Simulation summary

compound  symmetry  theory  shear modulus [GPa]  Young's modulus [GPa]
O6Pd3Sr  Cmmm, No. 65  DFT-r2SCAN  64  170